Computed values

We ran DFT (r2SCAN) on InAg4Y3Se8 (C2/m) and found that its directionally averaged hole effective mass (harmonic mean) is 0.467 m_0.
When Pb2GeSn (R-3m) is calculated with PET-MAD-S 1.6 (machine-learned potential), the formation energy per atom is 0.17 eV atom⁻¹.